When an ordered monolayer of the phosphonic acid C4H11O3P (R-PO(OH)2 → RPO3H* + ½ H2, R = butyl) on bare Cu(100) is calculated with optB88-vdW on rev-vdW-DF2 geometries (remark: this kind of calculation missed its lab check; at one density or more, a proton has passed between the heads, so the equation gives their average form), the grafting density giving the lowest per-molecule energy (of 3.94, 4.51 and 5.26) is 4.51 molecules/nm².